compound, case, theory, maximum Hirshfeld atomic spin population among the single-atom H ligands at the Sn centre, Hirshfeld spin population on the bis(trimethylsilyl)amido ligand
gaseous SnH3(hmds)⁻, "doublet, anion of: (bis(trimethylsilyl)amido)trihydridotin", ωB97X-D3(BJ), 0.19, 0.23